Calculated properties

Cs<sub>2</sub>(N<sub>3</sub>)Br (P4/mbm) was studied in r2SCAN+rVV10, where its mean phonon frequency (Cs) equals 59 cm-1, its mean phonon frequency (N) equals 610 cm-1 and its mean phonon frequency (Br) equals 71 cm-1.
Within r2SCAN+U, FeVAsO6 (P42nm) is found to have a mean phonon frequency (Fe) of 251 cm-1, a mean phonon frequency (V) of 308 cm-1, a mean phonon frequency (As) of 294 cm-1 and a mean phonon frequency (O) of 485 cm-1.
Within r²SCAN, Ca<sub>2</sub>ZnAs<sub>2</sub> (Cmc2<sub>1</sub>) is found to have a mean phonon frequency (Ca) of 173 cm-1, a mean phonon frequency (Zn) of 133 cm-1 and a mean phonon frequency (As) of 147 cm-1.
Within r2SCAN+rVV10, K<sub>2</sub>PdSe<sub>2</sub> (Immm) is found to have a mean phonon frequency (K) of 115 cm-1, a mean phonon frequency (Pd) of 146 cm-1 and a mean phonon frequency (Se) of 137 cm-1.
ordered PtSe<sub>0.25</sub>S<sub>0.75</sub> (P-4m2) was studied in r²SCAN, where its mean phonon frequency (Pt) equals 127 cm-1, its mean phonon frequency (Se) equals 230 cm-1 and its mean phonon frequency (S) equals 363 cm-1.
Mg<sub>3</sub>WO<sub>6</sub> (R-3) was studied in r²SCAN, where its mean phonon frequency (Mg) equals 308 cm-1, its mean phonon frequency (W) equals 187 cm-1 and its mean phonon frequency (O) equals 458 cm-1.
Ge<sub>2</sub>P<sub>2</sub>S<sub>6</sub> (P2<sub>1</sub>/c) was studied in r²SCAN, where its mean phonon frequency (Ge) equals 118 cm-1, its mean phonon frequency (P) equals 402 cm-1 and its mean phonon frequency (S) equals 235 cm-1.
Within r²SCAN, MnCu<sub>3</sub> (Pm-3m) is found to have a mean phonon frequency (Mn) of 196 cm-1 and a mean phonon frequency (Cu) of 155 cm-1.
Within r²SCAN, TiCoRuAl (F-43m) is found to have a mean phonon frequency of 254 cm-1, a Debye temperature of the mean phonon frequency of 488 K, a widest phonon gap of 26 cm-1, a zero point energy of 47.3 meV/atom and an isochoric specific heat at 298 K of 0.372 J/(g K).
Within r2SCAN+rVV10, CuMg<sub>2</sub>InSe<sub>4</sub> (Cm) is found to have a mean phonon frequency of 163 cm-1, a Debye temperature of the mean phonon frequency of 313 K, a widest phonon gap of 25 cm-1, a zero point energy of 30.4 meV/atom and an isochoric specific heat at 298 K of 0.344 J/(g K).
barium zinc fluoride (Cmc2<sub>1</sub>) was studied in r²SCAN, where its mean phonon frequency (Ba) equals 98 cm-1, its mean phonon frequency (Zn) equals 193 cm-1 and its mean phonon frequency (F) equals 252 cm-1.
V3AsTe3 (P63/m) was studied in r²SCAN, where its mean phonon frequency (V) equals 213 cm-1, its mean phonon frequency (As) equals 174 cm-1 and its mean phonon frequency (Te) equals 117 cm-1.
Within r2SCAN+rVV10, Ag<sub>2</sub>(NH<sub>3</sub>)<sub>4</sub>SO<sub>4</sub> (P-42<sub>1</sub>c) is found to have a mean phonon frequency (Ag) of 91 cm-1, a mean phonon frequency (O) of 480 cm-1, a mean phonon frequency (N) of 579 cm-1, a mean phonon frequency (H) of 1747 cm-1 and a mean phonon frequency (S) of 665 cm-1.
Heusler Ni2NbGa (Fm-3m) was studied in r²SCAN, where its mean phonon frequency (Ni) equals 125 cm-1, its mean phonon frequency (Nb) equals 176 cm-1 and its mean phonon frequency (Ga) equals 171 cm-1.
Within r²SCAN, AgPtAsO6 (P-31c) is found to have a mean phonon frequency (Ag) of 141 cm-1, a mean phonon frequency (Pt) of 196 cm-1, a mean phonon frequency (As) of 273 cm-1 and a mean phonon frequency (O) of 467 cm-1.
Within r2SCAN+U, brannerite-type manganese metavanadate is found to have a mean phonon frequency (Mn) of 173 cm-1, a mean phonon frequency (V) of 373 cm-1 and a mean phonon frequency (O) of 438 cm-1.